First-principles data

With DFT (r2SCAN), we obtain for Mn-doped Rh Σ5 (210)[001] symmetric tilt grain boundary (fcc) (substituting on the most compressed Rh site, one solute atom per 0.81 nm²) (remark: this method missed its lab check) an energy change on moving the solute from a substitutional site in bulk Rh to the segregation site of -0.06 eV.